DFT results

crystal	system	method	remark	result
amorphous ternary oxide containing gallium and zinc in a mole ratio of 2 to 1	O atom (bonded to 3 Ga; 2.63 Å from the defect) at an O vacancy holding two H (charge +2; as one H on metal and a hydroxyl; the missing O was bonded to 2 Ga and 1 Zn; nearest metals Zn at 1.7 Å, Ga at 1.8 Å, Ga at 3.1 Å, Ga at 3.3 Å and Ga at 3.3 Å)	LAK on r²SCAN geometries	such values missed their lab check; a learned potential made the glass; includes a lasting rearrangement of the glass	quadrupole coupling C_Q of ¹⁷O 4.22 MHz
monoclinic HfO2(-111) hydroxylated to 2.3 bridged and 2.3 terminal OH groups/nm²	surface Hf atom (bonded to 6 O, and to O of the adsorbate; 1.9 Å below the adsorbate-free surface's top heavy atom; one of 2 alike) beside intact adsorbed 2,2,6,6-tetramethyl-3,5-heptanedione (enol), areal coverage of 0.57 per square nanometer	r²SCAN+rVV10	at best metastable, as a reacted form is lower	shortest bond length Hf-O 1.99 Å; longest bond length Hf-O 2.25 Å; bond length Hf-O (to the adsorbate) 2.63 Å